Simulation summary

CH3CH2OH adsorbed on Mo(110) precovered with 1.1 PhMe per nm², 1.75 nm² of surface per periodic cell
functional: optB88-vdW//rev-vdW-DF2
remark: the same calculation in rev-vdW-DF2 missed its lab check on clean surfaces; the clean surface's cell may differ in width
change in adsorption energy from the clean surface (positive if weaker): 0.06 eV

boron nitride (BN) in F-43m, no. 216, carbon–silicon defect pair (C(B)–Si(B)), charge 0, atom: N with 1 C at 1.53 Å, 2 B at 1.53 Å and 1 Si at 1.70 Å, 1.5 Å from the defect
functional: PBEsol ΔSCF on r2SCAN geometries
remark: such values missed their lab check
core-level N 1s binding-energy shift (relative to the perfect crystal): 0.39 eV

In-Ga-Zn oxide (amorphous, 3:2:1 metal atomic ratio), Ga atom (bonded to 5 O; 3.45 Å from the defect) at an O vacancy holding two H (charge +2; as one H on metal and a hydroxyl; the missing O was bonded to 3 In and 1 Ga; nearest metals In at 2.1 Å, In at 2.2 Å, Ga at 2.4 Å, In at 2.4 Å and Ga at 3.7 Å)
functional: HSE06 on r2SCAN geometries
remark: such values missed their lab check; a learned potential made the glass
quadrupole coupling C_Q of ⁷¹Ga: -31.1 MHz

ZrO2:(Sc,W) in the polar Pca2₁ phase, on 6.25% and 3.12% of cation sites respectively, zero pressure, one Zr29Sc2WO64 SQS
functional: r2SCAN+rVV10
remark: not checked against measurements
Hill bulk modulus: 201 GPa
Hill shear modulus: 106 GPa

rhodium aluminide (RhAl) in Pm-3m, no. 221, vacancy-assisted indium migration, substitutional on the Al site, paired with V_Al
functional: optB86b-vdW on r2SCAN geometries
remark: the same calculation in r2SCAN missed its lab check
activation energy of diffusion at a fixed vacancy concentration: 1.87 eV

added carbon atom in amorphous W64B20N16, in one cell, at the highest saddle of the easiest endless path, with nearby atoms W 1.95, W 1.97, W 2.04, W 2.48 Å away
functional: r2SCAN
remark: a learned potential made the glass
Bader charge of C: -1.25 e
rough partial volume of C: 10.1 Å³
largest displacement of a host atom (one of W): 0.74 Å

C-type Dy2O3, Rh on Dy's site, on the 8a site with 6 O neighbours at a mean 2.28 Å
functional: HSE06
distance from the Rh atom to its nearest neighbour, O (charge +2): 1.98 Å
displacement of the Rh atom from the lattice site (charge +2): 0.00 Å
distance from the Rh atom to its nearest neighbour, O (charge +1): 2.04 Å
displacement of the Rh atom from the lattice site (charge +1): 0.00 Å
distance from the Rh atom to its nearest neighbour, O (charge 0): 2.12 Å
displacement of the Rh atom from the lattice site (charge 0): 0.00 Å

the aqueous cleavage of the Ge-O bond of Ge(GeH3)2(OH)-OGeH3 (a cluster model of germanium's native oxide) by H3PO4, 3 further explicit waters, etchant at 1 mol/L, associative path
functional: PBE0-D3(BJ)/SMD//B3LYP-D4
remark: this method missed its lab check
Gibbs energy of the product complex relative to the separated reactants (25 °C): -9.5 kJ/mol

amorphous In-Ga-Zn oxide (In:Ga:Zn = 4:2:3), O atom (bonded to 1 In, 1 Ga and 1 Zn; 3.72 Å from the defect) at an O vacancy with one H 2.2 Å away (charge -1; as H on metal; the missing O was bonded to 1 In, 1 Ga and 2 Zn; the metals nearest to the vacant site are Zn at 1.4 Å, Ga at 1.5 Å, Zn at 2.0 Å, In at 2.4 Å and Zn at 3.4 Å)
functional: r2SCAN
remark: such values missed their lab check; a learned potential made the glass; it may ionize in a larger cell; metals trap two of the electrons, and in HSE06 such forms are almost never as stable as charge +1
quadrupole coupling C_Q of ¹⁷O: 4.29 MHz
field-gradient asymmetry η: 0.72

monoclinic hafnium(IV) oxide, sulfur–tin defect pair (S(O)–Sn(Hf)), charge +4, at a 3-fold site of O, C1 symmetry, local vibrational mode: the highest of 2, mainly a stretch of O-S
functional: r2SCAN
remark: its lab check passed, but had no case like this
isotope shift of the harmonic wavenumber (³⁴S in place of ³²S at the defect's S): -8.6 cm-1
isotope shift of the harmonic wavenumber (¹⁸O in place of ¹⁶O at an O 1.54 Å from the defect's S): -36.5 cm-1

zinc blende gallium monoarsenide in F-43m, no. 216, carbon–vacancy defect pair (C(As)–V(As)), μ_tot(q = -1) = 1 μB, μ_tot(q = -2) = 0 μB
functional: DD-r2SCAN
remark: one charge is never the lowest (negative U); the pair isn't bound at some charges; one vibration describes it poorly; such values missed their lab check
Huang Rhys factor (charge -1, from the geometry of charge -2): 64
effective phonon energy (charge -1, along the -1/-2 configuration coordinate): 11 meV
Huang Rhys factor (charge -2, from the geometry of charge -1): 34
effective phonon energy (charge -2, along the -1/-2 configuration coordinate): 12 meV

metal-insulator-metal stack (amorphous HfO2, Ti3AlC(001) electrodes), O atom (bonded to 4 Hf at 2.04 to 2.56 Å; 3.2 Å from the defect's centre; 4.5 Å into the amorphous HfO2 from the electrode's outer plane) at F on O's site (1.8 Å into the amorphous HfO2 from the electrode's outer plane) in a stack
functional: r2SCAN ΔSCF
remark: atoms' shifts narrowly missed their lab check; one small model of the interface; the stack's own moments are left out
core-level O 1s binding-energy shift (relative to the same atom without the defect): 0.16 eV

wurtzite aluminium nitride in P63mc, no. 186, calcium–calcium defect pair (Ca(Al)–Ca(Al)), charge -1, spin 1/2, about Cs symmetry, nucleus: N with 2 Al at 1.84 Å and 2 Ca at 2.21 to 2.27 Å, with the most spin
functional: DD-PBE0 on HSE06 geometries
isotropic ¹⁴N hyperfine coupling a: 16.9 MHz
axial ¹⁴N hyperfine coupling b (A∥ = a + 2b): 36.0 MHz
quadrupole coupling eQVzz/h of ¹⁴N: 6.05 MHz
net spin on the atom (in its Voronoi cell): 0.782 electrons

amorphous In-Ga-Zn oxide (In:Ga:Zn = 1:3:2), H atom (of a hydroxyl; nearest O at 0.975 and 2.15 Å; its O has Ga at 1.87 Å (which has 4 O), In at 2.20 Å (5 O)) at interstitial H (charge +1; as a hydroxyl; nearest metals Ga at 2.4 Å, In at 2.6 Å, Ga at 2.7 Å, Zn at 2.9 Å and Ga at 3.2 Å)
functional: HSE06 on r2SCAN geometries
remark: such values missed their lab check, which had only other elements; a learned potential made the glass
quadrupole coupling C_Q of ²H: 0.266 MHz
field-gradient asymmetry η: 0.06

a Ga dangling bond (backed by three N) with Mg in place of the Ga near the interface of Si3N4 on the polar faces of Al0.25Ga0.75N, 0.6 Å into the Al0.25Ga0.75N from interface 1, the metal face, (0001), of Al0.25Ga0.75N against Si3N4
functional: HSE06
remark: one site in one model; a metastable level; the defect moves or rebonds away from this site; this method missed its lab check
transition level above valence band of Al0.25Ga0.75N (-1/-2): 3.10 eV

wurtzite GaN in P63mc, Li on Ga's site next to Sc on Ga's site, charge -1, spin 1/2, about C1 symmetry, nucleus: Ga with 4 N at 1.92 to 1.95 Å, 1.95 Å from the atom with the most spin
functional: r2SCAN on HSE06 geometries
quadrupole coupling eQVzz/h of ⁶⁹Ga: 12.1 MHz
net spin on the atom (in its Voronoi cell): -0.005 electrons